Calculated properties

monoclinic Y$_{2}$ZnPtO$_{6}$ (P2$_{1}$/c, monoclinic), electron transport / r²SCAN + spin-orbit coupling / peak relaxation-time-normalized power factor at room temperature: 12 ×10¹⁰ W/(m K² s) / peak relaxation-time-normalized power factor at 600 K: 30 ×10¹⁰ W/(m K² s) / peak relaxation-time-normalized power factor at 900 K: 41 ×10¹⁰ W/(m K² s)